Calculated properties

formula & system & theory & remark & energy relative to the bulk hexagonal (P-3m1) phase and free H2O at 0 K [meV per cation] \\
\hline
free-standing (01-11) film of 6 cation layers cut from hexagonal (P-3m1) La2O3 & hkl for a 3.9 × 3.9 × 6.1 Å cell, 2×1 in-plane cell, +5 H2O per face per 55 Å² & r2SCAN on r2SCAN+rVV10 geometries & not checked against measurements & -225.7 \\